First-principles data

With r²SCAN, we obtain for neutral N at an interstitial site in scandium bismuth telluride (Sc5BiTe4) in Immm (30-atom cell, from the pure elements) a defect formation enthalpy ΔHf of -1.93 eV. With optPBE-vdW, we obtain for a neutral missing P atom (site 3 of 4) in In5NP4 in Cm (30-atom cell, from the pure elements) (remark: doubtful: it includes the strain energy of another functional's geometry) a defect formation enthalpy ΔHf of 1.71 eV. Calculations on a neutral missing Bi atom in calcium ruthenium bismuth oxide (CaRuBi2O8) in P2/m (24-atom cell, from the pure elements) with MACE-MPA-0 (machine-learned potential) (remark: doubtful) yield a defect formation enthalpy ΔHf of 5.73 eV. With r2SCAN+rVV10, we obtain for neutral antisite Pt on the Se sublattice (site 5 of 6) in hafnium zirconium platinum selenide (HfZrPtSe6) in P3m1 (36-atom cell, from the pure elements) a defect formation enthalpy ΔHf of 1.92 eV. Calculations on a neutral missing O atom (site 1 of 2) in lithium tantalum oxide (Li2TaO3) in C2/m (36-atom cell, from the pure elements) with r²SCAN yield a defect formation enthalpy ΔHf of 6.45 eV. Calculations on a neutral missing Al atom (site 1 of 2) in Mo12IrNiAl2 intermetallic in Pmm2 (32-atom cell, from the pure elements) with HSE06 (remark: doubtful: it includes the strain energy of another functional's geometry) yield a defect formation enthalpy ΔHf of 4.38 eV. With r²SCAN, we obtain for a neutral Hg vacancy (site 2 of 3) in HgZnSSe in Cm (48-atom cell, from the pure elements) (remark: doubtful) a defect formation enthalpy ΔHf of 1.43 eV. Calculations on a neutral missing N atom (site 7 of 7) in Ga4Al4N7P in Cm (32-atom cell, from the pure elements) with HSE06 (remark: doubtful: it includes the strain energy of another functional's geometry) yield a defect formation enthalpy ΔHf of 5.39 eV. Calculations on neutral antisite B on the Al sublattice in titanium aluminum boride (Ti3AlB4) in Pmmm (32-atom cell, from the pure elements) with HSE06 (remark: doubtful: it includes the strain energy of another functional's geometry) yield a defect formation enthalpy ΔHf of 2.03 eV. Calculations on a neutral Cl vacancy (1-fold site) in a sheet of AgAuCl4 (36-atom cell, from the pure elements) with r2SCAN+D3(BJ)-ATM (remark: doubtful: it includes the strain energy of another functional's geometry) yield a defect formation enthalpy ΔHf of 1.71 eV. With HSE06, we obtain for a neutral S interstitial in RbAlS2 in C2 (32-atom cell, from the pure elements) (remark: doubtful: it includes the strain energy of another functional's geometry) a defect formation enthalpy ΔHf of 0.20 eV. With r²SCAN, we obtain for a neutral O interstitial in Hf5C4N in C2/m (30-atom cell, from the pure elements) (remark: doubtful) a defect formation enthalpy ΔHf of 1.23 eV. With r2SCAN+D3(BJ), we obtain for a neutral Te vacancy (next to 3 Zr) in Zr3TaTe8 in R-3m (24-atom cell, from the pure elements) a defect formation enthalpy ΔHf of 3.34 eV. Calculations on neutral H at an interstitial site in CaYPd6 intermetallic in P-6m2 (24-atom cell, from the pure elements) with r2SCAN+SOC yield a defect formation enthalpy ΔHf of -0.61 eV. Calculations on a neutral O interstitial in Ca3CuIn3Si2 in P31m (27-atom cell, from the pure elements) with r²SCAN yield a defect formation enthalpy ΔHf of -3.62 eV. Calculations on a neutral missing Al atom in vanadium chromium aluminum boride (VCr2AlB4) in Pmmm (32-atom cell, from the pure elements) with r²SCAN yield a defect formation enthalpy ΔHf of 3.40 eV.